Simulation summary

Co2InCu [Cm] by DFT-PBEsol => computed band gap 0.00 eV
ScTaBi2Cl2 [P2/m] by PBE+D3(BJ) => computed band gap 0.00 eV
CaIn2Se4 [Aem2] by HSE06@PBE => computed band gap 2.19 eV
PtNi3In4 [R3] by DFT (LDA) => computed band gap 0.00 eV
MgCu2SiO4 [P-3m1] by PBE+U+D3(BJ) => computed band gap 0.00 eV
CaAl2 [P6/mmm], started as P6/mmm by DFT-r2SCAN => computed band gap 0.00 eV
WMoSeTe2S [P3m1], +1% biaxial strain in the (0001) plane by GW (G₀W₀@PBE) (remark: doubtful) => computed band gap 0.74 eV
Zr3TiSi4 [Pm] by optB86b-vdW => computed band gap 0.00 eV
Ti4CN [I-4m2], -1% biaxial strain in the (001) plane by DFT-PBEsol => computed band gap 0.00 eV
Ce3Ga [Pm-3m], at 0.5 GPa by PBE+SOC => computed band gap 0.00 eV
Sr2BiTaO6 [Pmm2] by DFT-HSE06 => computed band gap 2.67 eV
inverse spinel MgGa2O4 [Imma], -2.4% uniaxial strain along [010], other dimensions held by DFT-PBE => computed band gap 2.66 eV
SnZrSe2Te2, 2D slab by DFT (LDA) => computed band gap 0.00 eV
Ni7Si4 [P-6m2], +1% biaxial strain in the (0001) plane by WC => computed band gap 0.00 eV
rhombohedral MoS2, +2.4% uniaxial strain along [11-20] by GW (G₀W₀@PBE) => computed band gap 1.11 eV
Ta6C5 [C2/m], on the lattice of Mo6C5 by LAK => computed band gap 0.00 eV